Simulation summary

Crystal & Space group & Functional & Result \\
\hline
Eu$_{2}$O$_{2}$Se & P$\bar{3}$m1 & PBEsol+U & density of states within about 0.2 eV of the Fermi level 0.368 states/eV per atom; spin polarisation near the Fermi level 93.91 %; largest spin moment on one atom 5.942 μB \\
GaZn$_{3}$Zr$_{2}$ & Pmm2 & BLYP & density of states within about 0.2 eV of the Fermi level 0.566 states/eV per atom \\
TiMoCSi & Pmm2 & DFT-HSE06 & density of states within about 0.2 eV of the Fermi level 0.345 states/eV per atom \\
AgPt$_{4}$Y & F$\bar{4}$3m & MS-B86bl & density of states within about 0.2 eV of the Fermi level 0.742 states/eV per atom \\